DFT results

At the r2SCAN ΔSCF on r2SCAN+rVV10 geometries level, a surface N atom (bonded to 4 Al; 0.1 Å below the adsorbate-free surface's top heavy atom) beside reacted TaCl5 (split into Cl4Ta (on Al and N) and Cl (on Al)) on bare AlN(10-10) (coverage 1.08 per nm²) (remark: its lab check passed, but had no case like this; other products may be lower) shows a core-level N 1s binding energy (from the vacuum level of the adsorbate-free surface, calibrated to one measured line) of 400.98 eV, a core-level N 1s binding-energy shift (relative to the substrate's own line) of -0.13 eV, an initial-state part of the N 1s shift (relative to the substrate's own line) of -0.25 eV and a final-state (screening) part of the N 1s shift (relative to the substrate's own line) of 0.12 eV.
According to r2SCAN, an In atom (bonded to 6 O; 3.50 Å from the defect) at an O vacancy holding one H (charge +1; as H on metal; the missing O was bonded to 3 In and 1 Zn; nearest metals In at 2.1 Å, In at 2.2 Å, Zn at 2.6 Å, In at 2.7 Å and Zn at 2.9 Å) in amorphous InGaZnO_x (In/Ga/Zn molar ratio 3/1/1) (remark: not checked against measurements; a learned potential made the glass; without the cell's charged background, about 0.2 eV higher per unit of positive charge; with the core hole its sign may differ) has an initial-state In 1s binding-energy shift (relative to its element's mean in the defect-free film) of -0.16 eV and an initial-state In 1s binding-energy shift (relative to the same atom without the defect) of 0.06 eV.